Calculated properties

InGaZnO4 (amorphous, low density, 4.75 g/cm³), O atom (bonded to 2 In, 1 Ga and 1 Zn at 1.92 to 2.25 Å), pristine, quenched model 4; r²SCAN (remark: such values missed their lab check; a learned potential made the glass); ¹⁷O NMR quadrupolar coupling parameter C_Q 2.47 MHz; electric field gradient asymmetry parameter 0.17